Crystal  Case  Functional  Remark  Result
the gas-phase reaction Mo(NEtMe)6 → Mo(NHMe)(NEtMe)5 + C2H4  -  r2SCAN-D4//PBE0-D3(BJ)  not checked against measurements  reaction enthalpy at 298 K 70.6 kJ/mol
ligand redistribution MoOCl₄(g) + Al(CH₃)₃(g) → MoO(CH₃)Cl₃(g) + Al(CH₃)₂Cl(g)  -  ωB97M-V//ωB97X-D3(BJ)  not checked against measurements  reaction enthalpy at 298 K -93.7 kJ/mol; Gibbs energy of reaction at 100 °C and 1 bar -98.7 kJ/mol; Gibbs energy of reaction at 200 °C and 1 bar -100.4 kJ/mol; Gibbs energy of reaction at 300 °C and 1 bar -102.1 kJ/mol; Gibbs energy of reaction at 400 °C and 1 bar -103.8 kJ/mol
gas-phase reaction GeH3(NiPr2) → GeH4 + iPrN=CMe2  -  PBE0-D3(BJ)  not checked against measurements  reaction enthalpy at 298 K 60.3 kJ/mol; reaction entropy at 298 K and 1 bar 159 J/(mol K)
gas-phase reaction Ta(NtBu)(NEt2)3 → Ta(NtBu)(NHEt)(NEt2)2 + C2H4  -  r2SCAN-D4//PBE0-D3(BJ)  not checked against measurements  reaction enthalpy at 298 K 80.7 kJ/mol
the gas-phase reaction Zn(iPr-amd)(C2H5) → Zn(iPr-amd) + C2H5  iPr-amd: N,N'-diisopropylacetamidinate  PBE0-D3(BJ)  not checked against measurements  reaction enthalpy at 298 K 273.4 kJ/mol; reaction entropy at 298 K and 1 bar 188 J/(mol K)
gas-phase reaction RuCp2 + Si(OH)3(Si(OH)3) → Ru(Si(OH)3)Cp + Si(OH)3(cyclo[CHCHCHCHCH])  second reactant: a molecular model of an oxygen vacancy, which is an Si-Si bond; surface modeled: silica  PW6B95-D3(BJ)//ωB97X-D3(BJ)  not checked against measurements; the new group bends back onto the metal, which a surface may not allow  reaction enthalpy at 298 K 283.7 kJ/mol
gas-phase reaction Ru(MeCp)2 → Ru(MeCp) + MeCp  -  rev-vdW-DF2//PBE0-D3(BJ)  not checked against measurements  reaction enthalpy at 298 K 564.3 kJ/mol
ligand redistribution In(CH₃)₃(g) + Si₂H₆(g) → InH(CH₃)₂(g) + CH₃SiH₂SiH₃(g)  -  r2SCAN-D4//ωB97X-D3(BJ)  not checked against measurements  reaction enthalpy at 298 K -21.1 kJ/mol
gas-phase formation of CH₃SiH(CH₃)SiH₃ and CH₄ from SiH(CH₃)₃ and SiH₄ by silylation  -  ωB97M-V//ωB97X-D3(BJ)  not checked against measurements  reaction enthalpy at 298 K 8.9 kJ/mol; Gibbs energy of reaction at 100 °C and 1 bar 3.8 kJ/mol; Gibbs energy of reaction at 200 °C and 1 bar 2.6 kJ/mol; Gibbs energy of reaction at 300 °C and 1 bar 1.5 kJ/mol; Gibbs energy of reaction at 400 °C and 1 bar 0.4 kJ/mol
gas-phase reaction RuCp(allyl)(CO) + H2 → RuCpH(CO) + propene  -  CCSD(T)//PBE0-D3(BJ)  not checked against measurements  reaction enthalpy at 298 K 143.6 kJ/mol
the gas-phase reaction IrCp(C2H4)2 + H2 → IrH(C2H4)2 + CpH  -  r2SCAN-D4//PBE0-D3(BJ)  not checked against measurements  reaction enthalpy at 298 K 176.6 kJ/mol
gas-phase abstraction Rh(C2H4)2(acac) + H → Rh(CH3C(O)CHC(CH2)O)(C2H4)2 + H2  acac: acetylacetonate  r2SCAN-D4//ωB97X-D3(BJ)  the same calculation in ωB97M-V missed its lab check on transition metals' reaction enthalpies  reaction enthalpy at 298 K -57.3 kJ/mol
gas-phase reaction Si(CH3)3(OCH3) + SiH(OSiH3)3 → Si(CH3)3(Si(OSiH3)3) + CH3OH  second reactant: a molecular model of a hydride; surface modeled: silica  r2SCAN-D4//ωB97X-D3(BJ)  not checked against measurements  reaction enthalpy at 298 K 118.3 kJ/mol
the gas-phase protolysis SiHCl3 + HI → SiHCl2I + HCl  -  CCSD(T)//ωB97X-D3(BJ)  -  reaction enthalpy at 298 K 18.2 kJ/mol
the gas-phase reaction CH2C(OH)CHCO → CH2CCCO + H2O  -  rev-vdW-DF2//PBE0-D3(BJ)  not checked against measurements  reaction enthalpy at 298 K 115.5 kJ/mol
ligand redistribution BBr₃(g) + SiH₃N(CH₃)₂(g) → BBr₂N(CH₃)₂(g) + SiH₃Br(g)  -  PBE0-D3(BJ)//ωB97X-D3(BJ)  not checked against measurements  reaction enthalpy at 298 K -119.2 kJ/mol
the gas-phase reaction PtCp2 + H2O → PtCp(OH) + CpH  -  ωB97M-V//PBE0-D3(BJ)  not checked against measurements  reaction enthalpy at 298 K 113.3 kJ/mol; Gibbs energy of reaction at 298 K and 1 bar 105 kJ/mol; Gibbs energy of reaction at 500 K and 1 bar 98 kJ/mol; Gibbs energy of reaction at 700 K and 1 bar 92 kJ/mol
the gas-phase reaction cyclo[C(CH2CH3)CH2CH2CH2CH2CH] → cyclo[C(CH2CH3)CH2CH2CH2CHCH] + H  -  ωB97M-V//PBE0-D3(BJ)  not checked against measurements  reaction enthalpy at 298 K 347.6 kJ/mol
gas-phase ligand exchange AlH(CH3)2 + AlH3 → AlH2(CH3) + AlH2(CH3)  -  PW6B95-D3(BJ)//ωB97X-D3(BJ)  not checked against measurements  reaction enthalpy at 298 K -0.4 kJ/mol
gas-phase reaction Si(nPr)Cl3 + HF → SiFCl3 + C3H8  -  ωB97M-V//PBE0-D3(BJ)  -  reaction enthalpy at 298 K -117.0 kJ/mol; Gibbs energy of reaction at 298 K and 1 bar -121 kJ/mol; Gibbs energy of reaction at 500 K and 1 bar -126 kJ/mol; Gibbs energy of reaction at 700 K and 1 bar -130 kJ/mol
bimolecular gas-phase abstraction step CH₃ + PtCl₂(CO)₂ → CH₃Cl + PtCl(CO)₂  -  r2SCAN-D4//ωB97X-D3(BJ)  the same calculation in ωB97M-V missed its lab check on transition metals' reaction enthalpies; strong spin-orbit coupling is left out  reaction enthalpy at 298 K -11.4 kJ/mol
gas-phase reaction MoO2Br → MoOBr + O  -  ωB97M(2)//PBE0-D3(BJ)  not checked against measurements  reaction enthalpy at 298 K 624.3 kJ/mol
the gas-phase reaction Ru(C2H5)Cp(CO)2 → Ru(C2H5)(CO)2 + Cp  -  CCSD(T)//PBE0-D3(BJ)  not checked against measurements  reaction enthalpy at 298 K 398.1 kJ/mol
gas-phase reaction PH2(tBu) → PH3 + Me2C=CH2  -  r2SCAN-D4//PBE0-D3(BJ)  not checked against measurements  reaction enthalpy at 298 K 82.9 kJ/mol
the gas-phase protolysis Ru(C2H5)Cp(CO)2 + CH3OH → Ru(C2H5)(CH3O)(CO)2 + CpH  -  PBE0-D3(BJ)//ωB97X-D3(BJ)  the same calculation in ωB97M-V missed its lab check on transition metals' reaction enthalpies  reaction enthalpy at 298 K 161.0 kJ/mol
gas-phase reaction RuCp2 + SiF(OSiH3)3 → RuCpF + Si(OSiH3)3(cyclo[CHCHCHCHCH])  second reactant: a molecular model of a fluoride; surface modeled: silica  PW6B95-D3(BJ)//ωB97X-D3(BJ)  not checked against measurements  reaction enthalpy at 298 K 376.6 kJ/mol
gas-phase reaction SnCl3(NHEt) → SnCl3(NH2) + C2H4  -  r2SCAN-D4//PBE0-D3(BJ)  not checked against measurements  reaction enthalpy at 298 K 73.9 kJ/mol
the gas-phase addition MoO2(acac)2 + HCl → MoO(acac)2(OH)Cl  acac: acetylacetonate  PBE0-D3(BJ)//ωB97X-D3(BJ)  not checked against measurements  reaction enthalpy at 298 K -1.4 kJ/mol
the gas-phase oxidative addition Pt(CH3)2(CO)2 + SiH4 → PtH(SiH3)(CH3)2(CO)2  -  r2SCAN-D4//ωB97X-D3(BJ)  the same calculation in ωB97M-V missed its lab check on transition metals' reaction enthalpies  reaction enthalpy at 298 K 26.7 kJ/mol
gas-phase oxidative addition Ir(C2H4)Cp + H2O → IrH(C2H4)Cp(OH)  -  PW6B95-D3(BJ)//ωB97X-D3(BJ)  the same calculation in ωB97M-V missed its lab check on transition metals' reaction enthalpies  reaction enthalpy at 298 K -72.3 kJ/mol
gas-phase protolysis Rh(Me-amd)(CO)2 + HCOOH → Rh(HCOO)(CO)2 + HMe-amd  HMe-amd: N,N'-dimethylacetamidine, Me-amd: N,N'-dimethylacetamidinate  PBE0-D3(BJ)//ωB97X-D3(BJ)  the same calculation in ωB97M-V missed its lab check on transition metals' reaction enthalpies  reaction enthalpy at 298 K 19.8 kJ/mol
gas-phase reaction In(hfac)3 + H2O → In(OH)(hfac)2 + Hhfac  hfac: hexafluoroacetylacetonato  PBE0-D3(BJ)  not checked against measurements  reaction enthalpy at 298 K 93.9 kJ/mol; reaction entropy at 298 K and 1 bar 63 J/(mol K)